DFT results

Ba₆Si₂I₃Br in C2/m, No. 12
functional: r2SCAN+rVV10
mean Ba Bader volume: 31.9 Å³
mean Si Bader volume: 52.2 Å³
mean I Bader volume: 55.7 Å³
mean Br Bader volume: 42.5 Å³